First-principles data

DFT-r2SCAN predicts that MoSiC₂ (No. 186) has a density of states N(E) averaged over approximately E_F ± 0.4 eV of 0.472 states/eV per atom.
DFT-PBEsol gives Sr_K in KLaTi₂O₆ (No. 123) (1 out of 4) (remark: doubtful: it includes the strain energy of another functional's geometry) a substitution energy of -2.19 eV.
optB88-vdW gives the (100) surface of CoNiAl2 (P21) (13.7 Å film) a density of states N(E) averaged over approximately E_F ± 0.2 eV of 0.639 states/eV per atom.
DFT-PBE predicts that La4Hf3ZrO14 (R-3m) has an incompressibility of 160 GPa.
vdW-DF-cx predicts that the (112̄0) facet of TaNbN₂ (No. 187) (slab thickness = 8.8 Å) has a workfunction of 3.96 eV.
DFT (LDA) gives neutral v_V in VTaNbC₃ (No. 156) (24-site supercell, all Δμ = 0 relative to the elemental phases) a formation energy E_f of 5.00 eV.
PET-OMat-S+D3(BJ) (machine-learned potential) predicts that In₅PAs₄ (No. 8) has an E_form of -0.17 eV/atom.
DFT-PBE gives the (100) facet of CuBiOTe (No. 129) (slab thickness = 8.0 Å) an ionization potential (IP) of 3.73 eV.